Computed values

monoclinic HfO₂ (space group P2₁/c), Al(Hf)-Ba(Hf) pair by PBE0 (remark: the host may rearrange around Al_Hf–Ba_Hf(-1); the host may rearrange around Ba_Hf(0)) → E_bind for Al(Hf)′ + Ba(Hf)× -> (Al(Hf)-Ba(Hf))′ (> 0 is attractive) 2.06 eV
rutile GeO₂, F(O)-Ga(Ge) pair by PBE0 → E_bind for F(O)• + Ga(Ge)′ -> (F(O)-Ga(Ge))× (> 0 is attractive) 0.70 eV